Calculated properties

r²SCAN+D3(BJ) gives MgV2O5 [Cmcm] a largest spin moment on one atom of 0.777 μB.
DFT-r2SCAN predicts that Mg5NiO6 [C2/m] has a largest spin moment on one atom of 1.642 μB.
HISS gives the (001) surface plane of LaCoO<sub>3</sub> [#62] (8.1 Å thick film) a largest spin moment on one atom of 1.897 μB.
LAK gives NiRe2O8 [P-3m1] a largest spin moment on one atom of 1.727 μB.
DFT-HSE06 gives Ti<sub>3</sub>VO<sub>8</sub> [#71] a largest spin moment on one atom of 0.983 μB.
HISS gives a substitutional platinum impurity at the nickel site (next to 6 Cu and 6 Ni) in NiCu<sub>3</sub>Al<sub>2</sub> [#156] (Pt doping level: 25%) (remark: doubtful) a largest spin moment on one atom of 1.267 μB.
DFT-r2SCAN gives the (11-20) surface plane of IrRh<sub>2</sub>CoAl<sub>4</sub> [#166] (6.2 Å thick film) a largest spin moment on one atom of 1.502 μB.
SOGGA gives half-Heusler GdNiBi a largest spin moment on one atom of 6.812 μB.